DFT results

crystal & symmetry & theory & result \\
\hline
AgCuY2 & P4/mmm, no. 123 & r2SCAN meta-GGA & average net Bader charge per Y atom 1.54 e; average net Bader charge per Cu atom -1.58 e; average net Bader charge per Ag atom -1.51 e \\
B2 AlNi & Pm-3m, no. 221 & r2SCAN meta-GGA & average net Bader charge per Ni atom -1.88 e; average net Bader charge per Al atom 1.88 e \\
Ir4La2Ge3P & P-4m2, no. 115 & r2SCAN meta-GGA & average net Bader charge per La atom 1.64 e; average net Bader charge per Ir atom -0.96 e; average net Bader charge per Ge atom 0.28 e; average net Bader charge per P atom -0.27 e \\
Fe4Ni5Rh2 & P-1 & r2SCAN meta-GGA & average net Bader charge per Fe atom 0.46 e; average net Bader charge per Ni atom -0.14 e; average net Bader charge per Rh atom -0.56 e \\